[rev-vdW-DF2] bare monoclinic WO3(001), ordered monolayer of the thiol C11H25NS (R-SH → RS* + H*, R = 11-aminoundecyl, H* on a surface anion), 1.84 molecules per nm², 1 per cell (remark: this kind of calculation missed its lab check; such changes were mostly too negative; protons moved, so the layer isn't quite the equation's product): work function change upon coating (vacuum level shift, no band bending) = -1.62 eV
[BEEF-vdW on rev-vdW-DF2 geometries] pristine Rh(111), ordered monolayer of the phosphonic acid C18H39O3P (R-PO(OH)2 → RPO3H* + ½ H2, R = octadecyl), 4.6 molecules per nm², 2 per cell (remark: this kind of calculation missed its lab check; such changes were mostly too negative): change in work function after coating (Δφ) = -1.30 eV
[r2SCAN+rVV10 on rev-vdW-DF2 geometries] bare (110) surface of RuO2, ordered monolayer of the thiol C12H26S (R-SH → RS* + H*, R = dodecyl, H* on a surface anion), 3.4 molecules per nm², 2 per cell (remark: this kind of calculation missed its lab check; r2SCAN+rVV10's magnetism here may be an artefact; such changes were mostly too negative; without spin, though the layer may be magnetic): change in work function after coating (Δφ) = -0.80 eV
[optB88-vdW on rev-vdW-DF2 geometries] clean rutile TiO2(110), ordered monolayer of the alcohol C4H10O (R-OH → RO* + H*, R = butyl, H* on a surface anion), 3.49 molecules per nm², 2 per cell (remark: this kind of calculation missed its lab check; sensitive to the slab's thickness; such changes were mostly too negative; protons moved, so the layer isn't quite the equation's product): work function change upon coating (vacuum level shift, no band bending) = -1.63 eV
[rev-vdW-DF2] clean β-Ga2O3(010), ordered monolayer of the amine C6H7N (R-NH2 → RNH2*, R = phenyl), 4.37 molecules per nm², 3 per cell (remark: this kind of calculation missed its lab check; such changes were mostly too negative): work function change upon coating (vacuum level shift, no band bending) = -2.16 eV
[BEEF-vdW on rev-vdW-DF2 geometries] pristine Ru(0001), ordered monolayer of the phosphonic acid C7H9O3P (R-PO(OH)2 → RPO3H* + ½ H2, R = benzyl), 3.97 molecules per nm², 2 per cell (remark: this kind of calculation missed its lab check; such changes were mostly too negative): change in work function after coating (Δφ) = -2.13 eV
[rev-vdW-DF2] bare Ir(111), ordered monolayer of the amine C10H6F17N (R-NH2 → RNH2*, R = 1H,1H,2H,2H-perfluorodecyl), 3.14 molecules per nm², 2 per cell (remark: this kind of calculation missed its lab check; such changes were mostly too negative): change in work function after coating (Δφ) = -1.69 eV
[rev-vdW-DF2] pristine Re(0001), ordered monolayer of the thiol C6H6S (R-SH → RS* + ½ H2, R = phenyl), 5.08 molecules per nm², 2 per cell (remark: this kind of calculation missed its lab check; such changes were mostly too negative): change in work function after coating (Δφ) = -2.05 eV
[rev-vdW-DF2] bare (10-10) surface of GaN, ordered monolayer of the amine C6H7N (R-NH2 → RNH2*, R = phenyl), 2.43 molecules per nm², 2 per cell (remark: this kind of calculation missed its lab check; such changes were mostly too negative; protons moved, so the layer isn't quite the equation's product): work function change upon coating (vacuum level shift, no band bending) = -1.04 eV
[r2SCAN+rVV10 on rev-vdW-DF2 geometries] clean wurtzite ZnO(10-10), ordered monolayer of the carboxylic acid C7H6O2 (R-COOH → RCOO* + H*, R = phenyl, H* on a surface anion), 2.39 molecules per nm², 2 per cell (remark: this kind of calculation missed its lab check; such changes were mostly too negative): work function change upon coating (vacuum level shift, no band bending) = -0.77 eV
[optB88-vdW on rev-vdW-DF2 geometries] pristine Mo(110), ordered monolayer of the phosphonic acid C6H2F5O3P (R-PO(OH)2 → RPO3H* + ½ H2, R = pentafluorophenyl), 4.09 molecules per nm², 2 per cell (remark: this kind of calculation missed its lab check; such changes were mostly too negative; noisy by about 0.05 eV): change in work function after coating (Δφ) = -0.73 eV
[optB88-vdW on rev-vdW-DF2 geometries] pristine Al(111), ordered monolayer of the phosphonic acid C4H11O3P (R-PO(OH)2 → RPO3* + H2, R = butyl), 4.84 molecules per nm², 1 per cell (remark: this kind of calculation missed its lab check; such changes were mostly too negative; noisy by about 0.05 eV; a thicker slab binds a little more weakly; the molecules pull a cation off the surface, and may etch it): change in work function after coating (Δφ) = -1.78 eV
[BEEF-vdW on rev-vdW-DF2 geometries] Si(111), with one OH on each top Si atom, ordered monolayer of the silanetriol C4H12O3Si (O-H* + R-Si(OH)3 → O-Si(OH)2R* + H2O, R = butyl), 3.13 molecules per nm², 2 per cell (remark: this kind of calculation missed its lab check; such changes were mostly too negative; the silanes aren't cross-linked): work function change upon coating (vacuum level shift, no band bending) = 0.71 eV
[optB88-vdW on rev-vdW-DF2 geometries] pristine Cu(110), ordered monolayer of the thiol C8H18S (R-SH → RS* + ½ H2, R = octyl), 4.46 molecules per nm², 2 per cell (remark: this kind of calculation missed its lab check; without the metal adatoms that real thiolates bind; such changes were mostly too negative; noisy by about 0.05 eV; a thicker slab binds a little more weakly): change in work function after coating (Δφ) = -0.64 eV
[BEEF-vdW on rev-vdW-DF2 geometries] bare W(110), ordered monolayer of the sulfonic acid C18H38O3S (R-SO3H → RSO3* + ½ H2, R = octadecyl), 4.04 molecules per nm², 2 per cell (remark: this kind of calculation missed its lab check; such changes were mostly too negative; its size may be too small, as electrons may leak into the layer): change in work function after coating (Δφ) = -3.19 eV
[optB88-vdW on rev-vdW-DF2 geometries] α-quartz SiO2(0001) with 9.7 geminal silanols per nm², ordered monolayer of the aminosilane C10H12F5NSi (O-H* + R-SiMe2(NMe2) → O-SiMe2R* + HNMe2, R = pentafluorophenyl), 1.95 molecules per nm², 2 per cell (remark: this kind of calculation missed its lab check; such changes were mostly too negative): work function change upon coating (vacuum level shift, no band bending) = -0.15 eV
[BEEF-vdW on rev-vdW-DF2 geometries] bare (100) surface of TiN, ordered monolayer of the thiol C6H5F9S (R-SH → RS* + ½ H2, R = 1H,1H,2H,2H-perfluorohexyl), 2.8 molecules per nm², 1 per cell (remark: this kind of calculation missed its lab check; such changes were mostly too negative): change in work function after coating (Δφ) = 1.53 eV
[rev-vdW-DF2] unpassivated (0001) face of hexagonal La2O3, ordered monolayer of the sulfonic acid C12H26O3S (R-SO3H → RSO3* + H*, R = dodecyl, H* on a surface anion), 4.99 molecules per nm², 2 per cell (remark: this kind of calculation missed its lab check; such changes were mostly too negative; includes a rearrangement of the surface): work function change upon coating (vacuum level shift, no band bending) = -1.27 eV
[BEEF-vdW on rev-vdW-DF2 geometries] pristine Au(111), ordered monolayer of the thiol C11H24OS (R-SH → RS* + ½ H2, R = 11-hydroxyundecyl), 4.58 molecules per nm², 1 per cell (remark: this kind of calculation missed its lab check; without the metal adatoms that real thiolates bind; such changes were mostly too negative; without the herringbone reconstruction): change in work function after coating (Δφ) = -1.70 eV
[r2SCAN+rVV10 on rev-vdW-DF2 geometries] bare tetragonal SrTiO3(001), SrO-ended, ordered monolayer of the thiol C6H6S (R-SH → RS* + H*, R = phenyl, H* on a surface anion), 2.2 molecules per nm², 2 per cell (remark: this kind of calculation missed its lab check; such changes were mostly too negative): work function change upon coating (vacuum level shift, no band bending) = 2.46 eV
[rev-vdW-DF2] pristine Co(0001), ordered monolayer of the carboxylic acid C13H10O2 (R-COOH → RCOO* + ½ H2, R = biphenyl-4-yl), 3.17 molecules per nm², 1 per cell (remark: this kind of calculation missed its lab check; such changes were mostly too negative): change in work function after coating (Δφ) = -1.32 eV
[optB88-vdW on rev-vdW-DF2 geometries] bare CoSi2(111), ending in a Si-Co-Si trilayer, ordered monolayer of the carboxylic acid C11H5F17O2 (R-COOH → RCOO* + ½ H2, R = 1H,1H,2H,2H-perfluorodecyl), 2.73 molecules per nm², 1 per cell (remark: this kind of calculation missed its lab check; such changes were mostly too negative; noisy by about 0.05 eV): change in work function after coating (Δφ) = -1.28 eV
[r2SCAN+rVV10 on rev-vdW-DF2 geometries] pristine Pt(111), ordered monolayer of the carboxylic acid C13H23F3O2 (R-COOH → RCOO* + ½ H2, R = 12,12,12-trifluorododecyl), 3.75 molecules per nm², 1 per cell (remark: this kind of calculation missed its lab check; such changes were mostly too negative): change in work function after coating (Δφ) = -0.96 eV
[optB88-vdW on rev-vdW-DF2 geometries] bare (10-10) surface of AlN, ordered monolayer of the thiol C2H6S (R-SH → RS* + H*, R = ethyl, H* on a surface anion), 2.59 molecules per nm², 2 per cell (remark: this kind of calculation missed its lab check; such changes were mostly too negative): work function change upon coating (vacuum level shift, no band bending) = -0.79 eV